[r²SCAN+rVV10] a single Mo adatom on Ta(110) with Ru in a quarter of its top layer (remark: a lower site may have been missed; the added element's arrangement is assumed): energy change on exchange with a surface atom = -0.368 eV
[LDA] Lu- and Ta-codoped o-ZrO2 (Pca2₁), Lu at 3.12% and Ta at 3.12% of the cation sublattice, 0 GPa, one Zr30LuTaO64 quasirandom supercell, spatially uniform +P to −P switching, cross-plane oxygen motion through Pbcm (remark: not checked against measurements): switching barrier = 132.7 meV per formula unit, energy of the reversed state relative to the start, with the dopants left in place = 0.0 meV per formula unit, spontaneous polarization (half the charge switched along c) = 66.2 μC/cm²
[ωB97X-D3(BJ)] gaseous ZrHCl3, name: trichlorohydridozirconium: zero-point energy = 0.270 eV, lowest harmonic wavenumber = 95 cm-1, highest harmonic wavenumber = 1788 cm-1
[r²SCAN+rVV10] HfO2 in the tetragonal P42/nmc structure with Ba replacing 6.25% of the cations, charge-balanced by vacancies on 3.12% of the O sites, cell and ions relaxed to zero stress, single Hf30Ba2O62 SQS cell (remark: the tetragonal cell is distorted, and is tetragonal only on average): density = 10.151 g/cm³, effective polar phonon frequency = 260 cm-1
[ωB97M-V//ωB97X-D3(BJ)] gas-phase dissociation TeMe(NCO)⁻ → Te(NCO) + CH3⁻ (remark: not checked against measurements): dissociation energy at 0 K = 3.58 eV
[r²SCAN+rVV10] a rearranged form of fluorinated rutile TiO2(110), with terminal F and bridging F, after adsorbing 1.7 HF per nm², 1.15 nm² cell (remark: a rebuilt layer, which a real surface needn't reach; sensitive to the slab's thickness): mean Bader charge (added H bonded to 1 O) = 0.65 e, mean H-O bond length (added H bonded to 1 O) = 0.974 Å
[ωB97M-V//r²SCAN+rVV10] amorphous Al2O3 with 7.2 OH per 100 Å² of surface, reaction Mo(cht)(CO)3 → Mo(cht)(CO)2* + CO (Mo(cht)(CO)3 = tricarbonyl(cycloheptatriene)molybdenum) at a full inhibitor layer of bis(dimethylamino)dimethylsilane (bound by SiMe2(NMe2)2 + H* → SiC4H12N* + C2H7N; 1.8 per nm²), A = 1.11 nm² per cell (remark: not checked against measurements; from a constrained structure, not a true saddle; one patch of a glass that a learned potential made; the constraint may raise the top; the slab has a lower form): transition-state energy (relative to the separated reactants) = 1.35 eV, activation barrier (from the adsorbed state) = 2.09 eV, shift of the transition-state energy by the inhibitor (inhibited less uninhibited surface, each at its best site) = 1.17 eV
[r²SCAN+SOC] L12 PdCu3 [Pm-3m] (remark: not checked against measurements): Fermi surface area summed over both spins = 36.9 Å⁻², mean Fermi velocity = 8.52 ×10⁵ m/s, density of states at the Fermi level = 0.386 states/(eV atom)
[rev-vdW-DF2] Al(CH3)3Cl adsorbed on Al/Ni-terminated NiAl(110): shortest bond from adsorbate C to surface Al = 2.10 Å, shortest bond from adsorbate Cl to surface Al = 2.54 Å, longest Al-C bond length within the adsorbate = 2.31 Å, Al-Cl bond length within the adsorbate = 2.29 Å
[r²SCAN+rVV10] initially clean Ge(100)-p(2×2) with buckled dimers after adsorption of 1.6 HF molecules per nm², surface area of 1.28 nm² per cell (remark: from a provisional projection): mean ICOHP of the intact back bonds to Ge before the modification (surface Ge bonded to 1 F of the added atoms) = -4.59 eV, mean ICOHP of the intact back bonds to Ge after the modification (surface Ge bonded to 1 F of the added atoms) = -5.09 eV
[optB88-vdW//r²SCAN+rVV10] amorphous HfO2 with 6.7 OH per 100 Å² of surface, reaction [C2H5S]* + HfCp(NMe2)3 → NMe2* + [C2H5S]Hf(C5H5)(NMe2)2 (HfCp(NMe2)3 = (cyclopentadienyl)tris(dimethylamido)hafnium) at a full inhibitor layer of ethanethiol (bound by EtSH + OH* → C2H5S* + H2O; 3.3 per nm²), A = 1.19 nm² per cell (remark: not checked against measurements; an unconfirmed saddle; one patch of a glass that a learned potential made): transition-state energy (relative to the separated reactants) = 0.27 eV, activation barrier (from the adsorbed state) = 1.41 eV
[r²SCAN with semicore states] low-density amorphous structure of InGaZnO4 at 4.75 grams per cubic centimetre, Ga atom (bonded to 4 O at 1.78 to 1.86 Å), defect-free quenched configuration #1 (remark: such values missed their lab check; a learned potential made the glass; the sign means little, as η is near 1): quadrupole coupling C_Q of ⁷¹Ga = -14.5 MHz
[scalar-relativistic PBE0] free pair of neutral cadmium and osmium atoms, lowest electronic state found, relative to the separated-atom limit (remark: not checked against measurements; lacks spin-orbit coupling, which matters here): interaction energy (1.8 Å apart) = 9.387 eV, interaction energy (2 Å apart) = 3.571 eV, interaction energy (2.2 Å apart) = 0.882 eV, interaction energy (2.4 Å apart) = -0.156 eV, interaction energy (2.6 Å apart) = -0.431 eV
[rev-vdW-DF2] MoI3 on Mo(321) (remark: this method missed its lab check on binding energies; a bond is so stretched that an adsorbate may be little more than its pieces; some starts fell apart, so it may be short-lived): harmonic free energy of adsorption at 10 Pa (200 °C) = -6.84 eV, harmonic free energy of adsorption at 10 Pa (300 °C) = -6.55 eV, harmonic free energy of adsorption at 10 Pa (400 °C) = -6.26 eV
[optB88-vdW//rev-vdW-DF2] W/W(110), in-plane cell area 1.14 nm² (remark: not checked against measurements; at best metastable in rev-vdW-DF2; a forced packing, past saturation): mean formation energy per adsorbate (14.9 per nm², against W(s)) = 0.29 eV
[scalar-relativistic PBE0] free pair of neutral chromium and bromine atoms, lowest electronic state found, relative to the separated-atom limit (remark: not checked against measurements): interaction energy (0.6 Å apart) = 784.9 eV, interaction energy (0.7 Å apart) = 476.2 eV, interaction energy (0.8 Å apart) = 294.6 eV, interaction energy (0.9 Å apart) = 182.8 eV, interaction energy (1 Å apart) = 115.6 eV, interaction energy (1.1 Å apart) = 74.04 eV